DFT results

[rev-vdW-DF2] bond-breaking step CH₃OH* → CH₃* + OH* on Ru(101̄5) with a pre-adsorbed (Cp) layer of 1.8 nm⁻², 1.69 nm² cell: transition-state C–O bond length for the bond being broken = 1.96 Å, absolute value of the transition-state imaginary frequency, frozen slab = 587 1/cm, net adsorbate charge at the transition state from Bader analysis = -0.27 e, zero-point energy correction to the forward activation energy = -0.11 eV
[rev-vdW-DF2] elementary step HCHO* ⟶ CH₂* + O* on a Rh(111) surface precovered with hexafluoroacetylacetonate at 1.3 nm⁻², 1.57 nm² cell, hfac: hexafluoroacetylacetonate: transition-state C–O bond length for the bond being broken = 2.08 Å, absolute value of the transition-state imaginary frequency, frozen slab = 413 1/cm, net adsorbate charge at the transition state from Bader analysis = -0.61 e, zero-point energy correction to the forward activation energy = -0.08 eV